Calculated properties

formula & case & theory & remark & result \\
\hline
TiN(111) + 1 ML O (next-layer N sites) + 1/3 ML H (on O) & reaction O-H* + Hf(NO3)4 → O-Hf(NO3)3* + HNO3, 0.93 nm² supercell, gas pressure 10 Pa & transition-state theory on optB88-vdW//r2SCAN+rVV10 & r2SCAN+rVV10 missed its lab check on sticking probabilities; a lower path may exist; includes a rearrangement of the surface & log10 of the net rate per site in s⁻¹, ignoring competing reactions (150 °C) -2.6; log10 of the net rate per site in s⁻¹, ignoring competing reactions (250 °C) 0.5; log10 of the net rate per site in s⁻¹, ignoring competing reactions (350 °C) 2.1; log10 of the net rate per site in s⁻¹, ignoring competing reactions (450 °C) 1.6 \\
amorphous Si$_{3}$N$_{4}$ with 4.3 NH$_{2}$ and 4.3 NH per 100 Å² of surface & reaction Mo(CO)6 → Mo(CO)5* + CO at a full inhibitor layer of butanoic acid (bound by nPrCOOH + NH2* → C4H7O2* + NH3; 4.3 per nm²), 1.16 nm² supercell, gas pressure 10 Pa & transition-state theory on optB88-vdW//r2SCAN+rVV10 & not checked against measurements; its edge-sharing tetrahedra may be unusually reactive; one patch of a glass that a learned potential made; the slab has a lower form; with estimated vibrations & log10 of the net rate per site in s⁻¹, ignoring competing reactions (150 °C) -22.5; log10 of the net rate per site in s⁻¹, ignoring competing reactions (250 °C) -18.2; log10 of the net rate per site in s⁻¹, ignoring competing reactions (350 °C) -15.3 \\
a-HfO$_{2}$ with an OH site density of 6.7 sites/nm² & reaction Ru(tmm)(CO)3 → Ru(tmm)(CO)2* + CO (Ru(tmm)(CO)3 = tricarbonyl(trimethylenemethane)ruthenium) at a full inhibitor layer of acetylacetone (enol) (bound by Hacac + OH* → C5H7O2* + H2O; 3.3 per nm²), less one molecule per cell,, 1.19 nm² supercell, gas pressure 10 Pa & transition-state theory on HSE06-D3(BJ)//r2SCAN+rVV10 & not checked against measurements; from a constrained structure, not a true saddle; one patch of a glass that a learned potential made; with estimated vibrations & log10 of the net rate per site in s⁻¹, ignoring competing reactions (150 °C) -23.2; log10 of the net rate per site in s⁻¹, ignoring competing reactions (250 °C) -18.9; log10 of the net rate per site in s⁻¹, ignoring competing reactions (350 °C) -15.9 \\
a-SiO$_{2}$ with an OH site density of 4.1 sites/nm² & reaction O-[C2H6ClSi]* + HfCl4 → O-HfCl3* + [C2H6ClSi]Cl at a full inhibitor layer of dichlorodimethylsilane (bound by SiMe2Cl2 + H* → SiC2H6Cl* + HCl; 2.8 per nm²), 1.45 nm² supercell, gas pressure 10 Pa & transition-state theory on rev-vdW-DF2//r2SCAN+rVV10 & not checked against measurements; one patch of a glass that a learned potential made; the slab has a lower form; with estimated vibrations & log10 of the net rate per site in s⁻¹, ignoring competing reactions (150 °C) -18.9; log10 of the net rate per site in s⁻¹, ignoring competing reactions (250 °C) -15.5; log10 of the net rate per site in s⁻¹, ignoring competing reactions (350 °C) -13.1 \\
clean (110) surface of tungsten & reaction [C7H5O]* + Mo(CO)6 → [C7H5O]Mo(CO)5* + CO at a full inhibitor layer of benzaldehyde (bound by benzaldehyde → C7H5O* + ½ H2; 2.0 per nm²), 1.48 nm² supercell, gas pressure 10 Pa & transition-state theory on optB88-vdW//r2SCAN+rVV10 & not checked against measurements; with estimated vibrations & log10 of the net rate per site in s⁻¹, ignoring competing reactions (150 °C) -12.1; log10 of the net rate per site in s⁻¹, ignoring competing reactions (250 °C) -10.3; log10 of the net rate per site in s⁻¹, ignoring competing reactions (350 °C) -9.0 \\
a-Al$_{2}$O$_{3}$ with an OH site density of 7.2 sites/nm² & reaction O-H* + Mo(NtBu)2(NMe2)2 → O-Mo(NtBu)2(NMe2)* + HNMe2 (Mo(NtBu)2(NMe2)2 = bis(tert-butylimido)bis(dimethylamido)molybdenum) at a full inhibitor layer of bis(dimethylamino)dimethylsilane (bound by SiMe2(NMe2)2 + H* → SiC4H12N* + C2H7N; 1.8 per nm²), less one molecule per cell,, 1.11 nm² supercell, gas pressure 10 Pa & transition-state theory on ωB97M-V//r2SCAN+rVV10 & not checked against measurements; crowded by its periodic images; from a constrained structure, not a true saddle; one patch of a glass that a learned potential made; the slab has a lower form; the top may be a constrained point on the way into the layer; with estimated vibrations & log10 of the net rate per site in s⁻¹, ignoring competing reactions (150 °C) 3.2; log10 of the net rate per site in s⁻¹, ignoring competing reactions (250 °C) 2.1; log10 of the net rate per site in s⁻¹, ignoring competing reactions (350 °C) 1.2 \\
bare Mo(110) & reaction [C6H17N2Si]* + Ru(EtCp)2 → EtCp* + [C6H17N2Si]Ru(EtCp)* (Ru(EtCp)2 = bis(ethylcyclopentadienyl)ruthenium) at a full inhibitor layer of bis(dimethylamino)dimethylsilane (bound by SiMe2(NMe2)2 → SiC6H17N2* + ½ H2; 2.0 per nm²), 1.54 nm² cell, gas at 10 Pa & transition-state theory on rev-vdW-DF2//r2SCAN+rVV10 & not checked against measurements; from a constrained structure, not a true saddle; the final products' energy is unknown; with estimated vibrations & log10 of the net rate per site in s⁻¹, ignoring competing reactions (150 °C) -54.9; log10 of the net rate per site in s⁻¹, ignoring competing reactions (250 °C) -44.7; log10 of the net rate per site in s⁻¹, ignoring competing reactions (350 °C) -37.7 \\
bare Ru(0001) & reaction Ru(tmm)(CO)3 → Ru(tmm)(CO)2* + CO* (Ru(tmm)(CO)3 = tricarbonyl(trimethylenemethane)ruthenium) at a full inhibitor layer of trimethoxy(propyl)silane (bound by Si(nPr)(OMe)3 → SiC6H15O3* + ½ H2; 1.9 per nm²), less one molecule per cell,, 1.57 nm² cell, gas at 10 Pa & transition-state theory on r2SCAN+rVV10 & not checked against measurements; other bonds change too; with estimated vibrations & log10 of the net rate per site in s⁻¹, ignoring competing reactions (150 °C) 4.2; log10 of the net rate per site in s⁻¹, ignoring competing reactions (250 °C) 4.2; log10 of the net rate per site in s⁻¹, ignoring competing reactions (350 °C) 4.1 \\